With SevenNet-0 (machine-learned potential), we obtain for Cs3Br2I [P-3m1] (remark: without LO-TO splitting) a highest Γ-point phonon frequency of 73 cm-1. Calculations on AgCd2GaO4 [No. 31] with DFT (r2SCAN) (remark: without LO-TO splitting) yield a highest Γ-point phonon frequency of 650 cm-1.